Calculated properties

Crystal & Space group & Case & Method & Remark & Result \\
\hline
monoclinic Rb5Cl4I(110) surface & C2/m, No. 12 & film 13.4 angstroms in thickness & HSE06 & - & calculated band-gap energy 4.8 eV \\
monoclinic AgCuSnTe3 & P2_1/m, No. 11 & neutral Te on the Ag site (TeAg), 24-atom supercell & r2SCAN & - & average outward movement of the atoms coordinating the defect site 0.126 Å \\
orthorhombic K2PtI3Br & Amm2, No. 38 & - & TPSS & - & average electron effective mass 0.59 m_0 \\
trigonal SrMg3Cu8 & P3m1, No. 156 & substitutional Zn on the Cu site (ZnCu) (next to 6 Cu, 3 Mg and 3 Sr), 1 of 24 replaced & mBEEF & - & D(E) averaged from about 0.4 eV below to about 0.4 eV above E_F 0.360 states/eV per atom \\
SrAgZn2In & Imm2 & (010) surface, 8.7 Å film & HSE06 & - & workfunction 3.3 eV \\
monoclinic GeBiSbTe4 & P2, No. 3 & neutral native Sb interstitial (Sb_i), 28-atom cell, μ_i = μ_i(pure element) & HSE06 & doubtful: it includes the strain energy of another functional's geometry & formation energy E_f 0.0 eV \\
orthorhombic YSnSe2O & Cmme, No. 67 & substitutional Zr on the Y site (ZrY), 1 of 6 replaced & rVV10 & - & D(E) averaged from about 0.4 eV below to about 0.4 eV above E_F 0.154 states/eV per atom \\
tetragonal LaCuAuGe2(100) surface & I-4m2, No. 119 & film 10.7 angstroms in thickness & r2SCAN & - & γ_surf 1.2 J m⁻² \\